{"compound": "triclinic sodium copper mercury bromide (Na₂CuHgBr₆)", "space_group": "P1, no. 1", "method": "r²SCAN+rVV10", "electron effective mass m_e* at 11° to [011] [mₑ]": 5.6, "electron effective mass m_e* at 10° to [011̄] [mₑ]": 20}
{"compound": "monoclinic Ag₂In₂Te₃Se", "space_group": "C2, no. 5", "method": "GW (G0W0 from r²SCAN)", "renormalisation factor Z at the valence-band maximum": 0.73, "QP weight at the CBM": 0.76}